DFT results

We ran r²SCAN on a TiV2N3(10-11) slab (R-3m, rhombohedral) and found that its electron work function is 4.00 eV.

When a rock-salt MnN(210) slab (Fm-3m, cubic) is calculated with r²SCAN, the electron work function is 3.91 eV.

We ran r²SCAN on a Sn4Sb(01-15) slab (R-3m, rhombohedral) and found that its electron work function is 4.24 eV.

When a Hf3C(010) slab (Immm, orthorhombic) is calculated with r2SCAN+rVV10, the electron work function is 3.61 eV.

We ran r2SCAN+rVV10 on a Ba6Ag2Zn(021) slab (Fmmm, orthorhombic) and found that its electron work function is 2.60 eV.

We ran r²SCAN on the (102) surface of LaIrSb3 (Pbcm) and found that its electron work function is 4.10 eV.

When an YWB4(110) slab (Cmmm, orthorhombic) is calculated with r2SCAN+rVV10, the electron work function is 4.43 eV.

When the (0001) surface of TiNb2 (P-3m1) is calculated with r2SCAN+rVV10, the electron work function is 3.52 eV.

We ran r²SCAN on a Zn2Mo3O8(10-10) slab (P6_3mc, hexagonal) and found that its electron work function is 4.10 eV. In the lab, Zn2Mo3O8 (P63mc) shows a work function of 4.6 eV (n-type, polycrystalline film, UPS).

We ran r²SCAN on a CoNiPt(130) slab (Cmcm, orthorhombic) and found that its electron work function is 4.57 eV.

When the (111) surface of Sr2AlIrO6 (Fm-3m) is calculated with r²SCAN, the electron work function is 3.30 eV.

We ran r²SCAN on a tau-MnAl(101) slab and found that its electron work function is 4.66 eV.